First-principles data

r2SCAN ΔSCF on r2SCAN+rVV10 geometries run on α-cristobalite SiO2(101) with 4.9 single silanols per nm², Sr atom (in C10H15Sr; bonded to 5 C, and to 4 O of the surface) of reacted Sr(C5Me5)2 (split into C10H15Sr (on O) and C10H16 (with H from the slab, with no bond to the surface)), coverage 0.61 per nm² (remark: not checked against measurements; other products may be lower) finished: core-level Sr 3d5/2 binding-energy shift (relative to Sr bonded to 10 C in gaseous Sr(C5Me5)2) = -0.28 eV, initial-state part of the Sr 3d5/2 shift (relative to Sr bonded to 10 C in gaseous Sr(C5Me5)2) = -0.05 eV, final-state (screening) part of the Sr 3d5/2 shift (relative to Sr bonded to 10 C in gaseous Sr(C5Me5)2) = -0.23 eV